DFT results

Crystal; Space group; Method; Result
La10In3Te3; #189; r²SCAN; net magnetization 0.12 Bohr magnetons per atom
Ca2CuAu4Ge3; #115; r²SCAN; "average QTAIM atomic volume of Ca 14.4 Å3; average QTAIM atomic volume of Cu 14.9 Å3; average QTAIM atomic volume of Au 25.2 Å3; average QTAIM atomic volume of Ge 18.6 Å3"
CoMo2Sb2O10; #15; r2SCAN+U; "absolute value of the nuclear quadrupole coupling constant of molybdenum 4.72 MHz; Mo NQR frequency ν_NQR (highest line) 1.30 MHz; main component Vzz of the EFG tensor at Sb -39.2 ×10²¹ V/m²; antimony electric field gradient (EFG) asymmetry parameter 0.17; absolute value of the nuclear quadrupole coupling constant of antimony 515 MHz; Sb NQR frequency ν_NQR (highest line) 154 MHz"
La3ZnAl2; P4/mmm; r²SCAN; "main component Vzz of the EFG tensor at Zn 0.82 ×10²¹ V/m²; zinc electric field gradient (EFG) asymmetry parameter 0.00; absolute value of the nuclear quadrupole coupling constant of zinc 2.40 MHz; Zn NQR frequency ν_NQR (highest line) 0.721 MHz; main component Vzz of the EFG tensor at Al -0.96 ×10²¹ V/m²; aluminum electric field gradient (EFG) asymmetry parameter 0.00"